{"formula": "α-cristobalite SiO2(101) with 4.9 single silanols per nm²", "case": "reaction O-Ni(acac)* + NH3 → O-Ni(NH2)* + Hacac (co-reactant's ligand exchange; following O-H* + Ni(acac)2 → O-Ni(acac)* + Hacac; the grafted Ni is bonded to one O and one OH of the surface), 1.63 nm² cell", "xc": "HSE06-D3(BJ)//r2SCAN+rVV10", "remark": "not checked against measurements", "adsorption energy before reaction (negative if bound) [eV]": -0.83, "reaction energy (from the separated reactants to the separated products, at the best site found) [eV]": 1.45}
{"formula": "Ge(110), with one F on each top Ge atom", "case": "etch step Cl2(g) → Cl (on its neighbour Ge) + Cl (on the site's own Ge), with the surface's Ge-Ge (the named bond) parted (the first reaction of Cl2 near the Ge-Ge chain bond of (*Ge)(*GeF)GeF2; once the site has reacted with 1 F2), 1.36 nm² cell", "xc": "ωB97M-V//r2SCAN+rVV10", "remark": "not checked against measurements", "adsorption energy before reaction (negative if bound) [eV]": -0.34, "reaction energy (from the separated reactants to the product) [eV]": -2.61}
{"formula": "β-Si3N4(0001) with 6.0 × 10¹⁴ NH2/cm² and 6.0 × 10¹⁴ NH/cm²", "case": "etch step (*N)2(*NH)HfF + HF(g) → (*N)2HfF2···*NH2 (HF adding across the Hf-N back bond (to *NH); Hf in place of the reacting Si atom; the site also has a dative bond to *NH), supercell cross-section 1.50 nm²", "xc": "HSE06-D3(BJ)//r2SCAN+rVV10", "remark": "not checked against measurements", "adsorption energy before reaction (negative if bound) [eV]": -0.70, "reaction energy (from the separated reactants to the product) [eV]": -1.52}
{"formula": "adsorbate-free Si(111) 2×2 reconstruction with adatoms and rest atoms", "case": "etch step NF3(g) → F (on 1 Si) + NF2 (on 1 Si) (NF3 breaking its N-F bond), 1.54 nm^2 surface supercell", "xc": "rev-vdW-DF2//r2SCAN+rVV10", "remark": "not checked against measurements", "adsorption energy before reaction (negative if bound) [eV]": -0.19, "reaction energy (from the separated reactants to the product) [eV]": -4.69}
{"formula": "Si0.5Ge0.5(100)-(2×1), with one F on each dimer atom", "case": "etch step (*Si)2(*SiF)GeF + HF(g) → (*Si)2GeF2 + *SiHF (HF breaking the Ge-Si dimer bond), at a site where one Ge atom starts bonded to F at 1.74, Si at 2.40, Si at 2.41, Si at 2.46 Å, 1.22 nm² cell", "xc": "ωB97M-V//r2SCAN+rVV10", "remark": "not checked against measurements; one random arrangement of the alloy", "adsorption energy before reaction (negative if bound) [eV]": -0.56}